clean hexagonal La2O3(0001), reacted HCl (split into Cl (on La) and H (on O)), coverage 0.83 per nm² by r2SCAN on r2SCAN+rVV10 geometries (remark: other products may be lower) → vacuum level with the adsorbate relative to that of the adsorbate-free surface 0.43 eV